{"formula": "a bilayer of MoSSe (Se-Mo-S from the bottom) on MoSSe (S-Mo-Se from the bottom) in AbA BcB stacking", "case": "sites lettered from the bottom, anions in capitals", "xc": "HSE06-D3(BJ) on r2SCAN+rVV10 geometries", "remark": "not checked against measurements", "potential step (top vacuum minus bottom vacuum) [mV]": -34.7}
{"formula": "anti-aligned PtS2-on-HfS2 bilayer in the AbC BaC registry", "case": "sites labeled bottom to top, uppercase for anions and lowercase for cations, strained to the same lattice parameter", "xc": "HSE06-D3(BJ) on r2SCAN+rVV10 geometries", "remark": "not checked against measurements", "potential step (top vacuum minus bottom vacuum) [mV]": -142.0}
{"formula": "an antiparallel bilayer of HfSe2 on ZrSe2 in AbC CbA stacking", "case": "sites lettered from the bottom, anions in capitals, strained to a common lattice", "xc": "HSE06-D3(BJ) on r2SCAN+rVV10 geometries", "remark": "not checked against measurements", "potential step (top vacuum minus bottom vacuum) [mV]": 30.8}
{"formula": "parallel bilayer of HfS2 on H-MoTe2 in AbA AbC stacking", "case": "sites labeled bottom to top, uppercase for anions and lowercase for cations, strained to the same lattice parameter", "xc": "rev-vdW-DF2", "remark": "not checked against measurements; rough, as the gap is nearly or fully closed", "potential step (top vacuum minus bottom vacuum) [mV]": -342.4}
{"formula": "a parallel bilayer of PtSe2 on HfSe2 in AbC AbC stacking", "case": "sites lettered from the bottom, anions in capitals, strained to a common lattice", "xc": "HSE06-D3(BJ) on r2SCAN+rVV10 geometries", "remark": "not checked against measurements", "potential step (top vacuum minus bottom vacuum) [mV]": -80.5}
{"formula": "parallel bilayer of MgCl2 on H-MoTe2 midway between AbA BcA and AbA CaB stacking", "case": "sites labeled bottom to top, uppercase for anions and lowercase for cations, strained to the same lattice parameter", "xc": "HSE06-D3(BJ) on r2SCAN+rVV10 geometries", "remark": "not checked against measurements", "potential step (top vacuum minus bottom vacuum) [mV]": 129.2}
{"formula": "R-type BN homobilayer with Ab Bc stacking", "case": "biaxially strained by +1%, stacking written from the bottom layer up, anion sites capitalized", "xc": "optB86b-vdW", "remark": "not checked against measurements", "potential step (top vacuum minus bottom vacuum) [mV]": 146.6, "interlayer C-mode frequency (rigid-layer approximation) [cm-1]": 36.3, "rigid-layer LBM frequency [cm-1]": 87.9, "change in average atomic-site electrostatic potential from the bottom layer to the top layer [mV]": 142.2}
{"formula": "AbC AbC-stacked parallel PtSe2-on-HfS2 heterobilayer", "case": "sites labeled bottom to top, uppercase for anions and lowercase for cations, strained to the same lattice parameter", "xc": "optB86b-vdW", "remark": "not checked against measurements", "potential step (top vacuum minus bottom vacuum) [mV]": -32.5, "interlayer C-mode frequency (rigid-layer approximation) [cm-1]": 16.5, "rigid-layer LBM frequency [cm-1]": 27.9}